## CdZn3S3Te (P3m1), +1.5% uniaxial strain along [1-100]
Stillinger-Weber (force field) results
energy relative to the unstrained cell: 1.915 meV/atom
uniaxial stress, positive in tension: 1.757 GPa

## Ti₂BiSb₃ (Fmm2)
r2SCAN results
lattice constant a: 5.857 Å
lattice constant b: 9.622 Å
lattice constant c: 9.506 Å
density: 8.306 g/cm³
mean distance to the nearest neighbour: 2.930 Å
mean distance from Sb to its 5 nearest neighbours: 2.943 Å

## FeMn₂Pt (P4/mmm)
PBEsol results
remark: doubtful; without LO-TO splitting
top optical phonon: 247 cm⁻¹

## zinc-blende GaSb (F-43m), +2.4% biaxial strain in the (111) plane
PET-MAD-S 1.6+D3(BJ) (machine-learned potential) results
volume: 29.5 Å³ per atom

## MgHgZn₂Te₄ (P3m1)
r2SCAN results
calculated smallest direct gap: 0.952 eV

## Cs₂AuAs (Cmcm)
PET-MAD-S 1.6 (machine-learned potential) results
volume: 37.3 Å³ per atom

## Rb₂SnHg₂Te₄ (C2/m)
PBEsol results
elastic Debye temperature: 134.5 K

## Fr₆Se₂IBr (P6̄m2), -2% equibiaxial strain in (0001)
PET-MAD-S 1.6 (machine-learned potential) results
volume: 57.4 Å³ per atom

## Ni₅AuAg₂ (Fmm2)
PBEsol results
volume: 12.8 Å³ per atom

## CoNi₃Mn₄ (Im3̄m)
MEAM (force field) results
volume: 11.6 Å³ per atom

## Rb₂NaAsBr₂Cl₄ (I4/mmm)
HSE06 results
lowest optical phonon at the zone centre (negative if imaginary): -47.24 cm⁻¹

## GaAl₂N₃ (Imm2)
PET-OMat-S+D3(BJ) (machine-learned potential) results
energy of formation: -1.23 eV per atom

## Ca₂TaNO₃ (Cmcm)
PBEsol results
remark: doubtful
hole mass (harmonic mean over directions): 0.413 m_e

## VTa₂B₂ (P4/mbm), lattice fixed to that of VMo₂B₂
r2SCAN results
density of states within about 0.2 eV of the Fermi level: 0.286 states/eV per atom

## BaZn₂Sb (P4mm)
PBEsol results
density of states within about 0.2 eV of the Fermi level: 0.534 states/eV per atom
mean Fermi velocity: 4.098 10⁵ m/s
Drude plasma energy (mean over directions): 3.237 eV
Drude plasma energy (in the basal plane): 3.229 eV
Drude plasma energy (along c): 3.253 eV
resistivity times mean free path, ρλ (mean over directions): 23.17 10⁻¹⁶ Ω m²

## CsY₂TlSe₄ (P6̄m2)
PBEsol results
volume: 29.5 Å³ per atom

## PbSiGe₆ (I4̄), +3% equibiaxial strain in (001)
r2SCAN results
lattice constant a: 5.971 Å
lattice constant c: 11.32 Å
density: 5.522 g/cm³
mean distance to the nearest neighbour: 2.506 Å
shortest distance from Pb to its first shell of neighbours: 2.706 Å
longest distance from Pb to its first shell of neighbours: 2.706 Å

## NiSe₂ (P3̄m1)
HSE06+D3(BJ) results
density of states within about 0.2 eV of the Fermi level: 0.340 states/eV per atom
mean Fermi velocity: 5.955 10⁵ m/s

## SnSe₂ (P6₃/mmc)
r²SCAN+D3(BJ) results
density of states within about 0.2 eV of the Fermi level: 0.368 states/eV per atom
energy relative to the octahedral (1T) structure: 272.0 meV/atom

## Nb4B2SnSe (P-6m2)
HSE06 results
calculated band gap: 0.00 eV

## TaHfW₄Mo₂ (P4̄m2)
PET-MAD-S 1.6 (machine-learned potential) results
elastic constant C44: 96.05 GPa
Poisson's ratio (Hill average): 0.294
longitudinal speed of sound in a polycrystal: 4.487 km/s
transverse speed of sound in a polycrystal: 2.424 km/s
elastic Debye temperature: 315.8 K

## Sn₂TiTe₆ (P3̄m1)
rVV10 results
energy of formation: -0.24 eV per atom

## GeBiTe2Se (C2), -0.5% biaxial strain in the (001) plane
HSE06+D3(BJ) results
calculated band gap: 0.42 eV

## ordered Ga₀.₂Al₀.₈Sb (I4̄m2)
HSE06 results
calculated smallest direct gap: 1.488 eV
observed: Ga0.2Al0.8Sb (alloy, F-43m): band gap = 1.49 eV (300 K, cast ingot, p-type 8.6e17 to 2.8e18 cm-3, optical)

## In₃AlP₃As (Amm2)
DD-RSH-CAM results
calculated smallest direct gap: 1.705 eV

## Hf3Zn2In (P4/mmm), +1% uniaxial strain along [001], other dimensions held
PBEsol results
remark: without LO-TO splitting
top optical phonon: 185 cm⁻¹

## NiBi₂ (C2/m), at 1.5 GPa
r2SCAN results
lowest optical phonon at the zone centre (negative if imaginary): 54.68 cm⁻¹

## NiCu₄ (I4/m), lattice fixed to that of TiCu₄
AM05 results
density of states within about 0.2 eV of the Fermi level: 0.462 states/eV per atom

## TiNi₃In₂ (P4/mmm)
PBEsol results
resistivity times mean free path, ρλ (in the basal plane): 11.19 10⁻¹⁶ Ω m²
resistivity times mean free path, ρλ (along c): 56.40 10⁻¹⁶ Ω m²
Poisson's ratio (Hill average): 0.330
longitudinal speed of sound in a polycrystal: 5.031 km/s
transverse speed of sound in a polycrystal: 2.537 km/s
elastic Debye temperature: 348.5 K

## Au₄Al₃ (I4/mmm)
EAM (force field) results
remark: doubtful: it relaxed to a cell whose proportions differ from the given one's by over 8%; without LO-TO splitting
top optical phonon: 217 cm⁻¹

## Ca₆Se₃S₂ (C2/m)
r2SCAN results
remark: without LO-TO splitting
top optical phonon: 254 cm⁻¹

## CaNb₂O₆ (C2/m), -1% equibiaxial strain in (001)
r2SCAN results
lattice constant a: 9.890 Å
lattice constant b: 3.778 Å
lattice constant c: 7.260 Å
density: 4.354 g/cm³
mean distance to the nearest neighbour: 1.910 Å
shortest distance from O to its first shell of neighbours: 1.809 Å
observed: unstrained CaNb2O6 (Pbcn): density = 4.76 g/cm³ (from XRD lattice parameters)